r2SCAN+U predicts that triclinic LiMnO<sub>8</sub>P<sub>2</sub> (P-1) has an electron mass (at 25° from [111]) of 1.2 m_e and an electron mass (at 21° from b) of 44 m_e.
r2SCAN predicts that monoclinic CsF<sub>4</sub>TlZn (P2<sub>1</sub>/m) has a mean electron effective mass of 0.72 m_e.